Formula, Space group, System, Theory, Remark, B 1s binding energy shift with respect to the pristine bulk [eV], Initial-state contribution to the B 1s core-level shift relative to the perfect crystal [eV], Final-state contribution to the B 1s core-level shift relative to the perfect crystal [eV]
h-boron nitride, #194, "nitrogen–hydrogen defect pair (N_B–H_i), at the measured lattice, charge +1, atom: B with 3 N at 1.43 to 1.47 Å, 2.5 Å from the defect", r2SCAN ΔSCF, "such values missed their lab check, which had only other elements", 1.35, 1.36, -0.01